At the r2SCAN+rVV10//rev-vdW-DF2 level, the SiHN(CH₃)₂* → N(CH₃)₂* + SiH* reaction on silicon-terminated IrSi(011) (axes b < a < c) (remark: not checked against measurements) shows a reaction energy (each species adsorbed separately) of 0.72 eV. At the PBEsol on rescaled r2SCAN geometries level, the complex of two titanium atoms replacing two copper atoms in cubic copper [No. 225] (108-site supercell, 2.71 Å apart, on lattice sites 2.53 Å apart, sharing 4 host neighbours, parallel moments) (remark: the same calculation in r2SCAN missed its lab check on indium's pairs in Cu and Ag; the interaction reaches far, so further shells and periodic images may matter) shows a binding energy (positive if they attract) of -0.144 eV. At the DFT-r2SCAN level, an oxygen divacancy (VO–VO) in monoclinic ordered Hf₀.₅Zr₀.₅O₂ [No. 7] (ordered alloy, ground-state structure in each charge state) (remark: not checked against measurements) shows a lowest principal value of the elastic dipole (positive if it expands the crystal) (charge 0) of -9.3 eV, a middle principal value of the elastic dipole (positive if it expands the crystal) (charge 0) of -4.0 eV and a highest principal value of the elastic dipole (positive if it expands the crystal) (charge 0) of -2.8 eV. According to a mean-field microkinetic model on rev-vdW-DF2 (worse than guessing on published processes), thermal ALD of MoSi2 on Si-terminated tetragonal MoSi2(112) from Mo((CH3)3CN)2(N(CH3)2)2, then Si3H8 (doses: 10 Pa for 2 s then 100 Pa for 10 s, with 5 s purges) (remark: this model missed its lab check; growth from the precursor alone may be false; the model has no sink for the precursor's carbon, so any that stays limits growth; saturation is unsure, as dense layers rebuild the surface; no growth of MoSi2, with solid Si3N4 favoured; that may be false, as this functional puts deposition too far uphill; not yet steady) has a net Mo growth per cycle (200 °C) of 0.0060 atoms/nm², a net Si growth per cycle (200 °C) of 0.012 atoms/nm², a net Mo growth per cycle (300 °C) of 0.00 atoms/nm², a net Si growth per cycle (300 °C) of 0.00 atoms/nm², a net Mo growth per cycle (400 °C) of 0.0058 atoms/nm² and a net Si growth per cycle (400 °C) of 0.011 atoms/nm². According to LAK ΔSCF on r2SCAN geometries, an O atom (neighbours Zn at 2.05 Å (which has 4 O), In at 2.11 Å (4 O), Zn at 2.14 Å (5 O), Zn at 2.14 Å (5 O); 2.36 Å from the defect) at an O vacancy holding one H (charge -1; as H on metal; the missing O was bonded to 3 In and 1 Zn; nearest metals In at 1.7 Å, In at 2.3 Å, In at 2.5 Å, In at 2.5 Å and Zn at 3.5 Å) in amorphous InZnO_x (In/Zn = 1/1) (remark: not checked against measurements; a learned potential made the glass; it may ionize in a larger cell; metals trap two of the electrons, and in HSE06 such forms are almost never as stable as charge +1; without the cell's charged background, about 0.2 eV higher per unit of positive charge) has a core-level O 1s binding-energy shift (relative to its element's mean in the defect-free film) of -1.50 eV. According to CCSD(T)//ωB97X-D3(BJ), the gas-phase dissociative electron attachment e⁻ + Hdmpd → CH3CCHC(CH2)CH3 + CH3⁻ (parent molecule: 2,4-dimethyl-1,3-pentadiene) (remark: not checked against measurements) has a thermochemical threshold energy at 0 K of 4.01 eV. According to B3LYP-D4/C-PCM with no outer waters, [Cu(C₃H₆NO₂)(H₂O)₄]⁺(aq) (octahedral, doublet, ligand bound by 1 amine N and 1 carboxyl O; ligand, in any protonation state: β-alaninate) has a O-H bond length of the most positive H of 0.972 Å, a zero-point energy of 513.1 kJ/mol and a coordination number of Cu of 6. According to PBE0-D3(BJ) on r2SCAN+rVV10 geometries, one Xe atom in amorphous Si₄O₅N₂ network (in the ring of 6 Si, 1 N and 5 O forming one cell's limiting constriction, whose centre lies 1.95 Å from the nearest atom of the undistorted network, shortest contact 2.69 Å for Xe···O) (remark: not checked against measurements; a learned potential made the glass) has a barrier to permeation (highest point of the easiest path through the glass, relative to the free gas) of 4.44 eV and a barrier to diffusion (highest point of the easiest path through the glass, relative to the lowest site) of 4.69 eV. At the ωB97M-V//ωB97X-D3(BJ) level, the gas-phase reaction Hf(CH3O)(MeCp)2(CH3) + cyclo[NHSiH2NHSiH2] → Hf(cyclo[NSiH2NHSiH2])(CH3O)(MeCp)2 + CH4 (second reactant: a molecular model of a silazane ring of two Si; surface modeled: silicon nitride) (remark: not checked against measurements; a structure keeps a stray imaginary mode) shows an activation enthalpy at 298 K (from separated reactants, singlet path) of 60.5 kJ/mol. According to rev-vdW-DF2//r2SCAN+rVV10, trimethyl(pyrrolidino)silane adsorbed on amorphous Al2O3 with 7.2 OH per nm² (coverage 0.90 per nm², intact) (remark: not checked against measurements; one small patch, and a learned potential made the glass; the surface is metastable, as it has a lower form; a bond of the surface opens) has an adsorption energy (negative if bound) of -1.07 eV. At the detailed balance with unit sticking on r2SCAN+rVV10//rev-vdW-DF2 level, atomic I adsorbed on Mo/N-terminated β-Mo2N(001) (remark: the same calculation in rev-vdW-DF2 missed its lab check on binding energies) shows a log10 of the desorption rate constant in s⁻¹ (200 °C) of -28.0, a log10 of the desorption rate constant in s⁻¹ (300 °C) of -20.7 and a log10 of the desorption rate constant in s⁻¹ (400 °C) of -15.5. At the RPBE//rev-vdW-DF2 level, the elementary step Ta(NH)Br₃* → Ta(HBr)NBr₂* on the N termination of ε-TaN(101̄1) (remark: only an estimate, as no saddle converged) shows an activation barrier from the adsorbed reactant of 1.91 eV.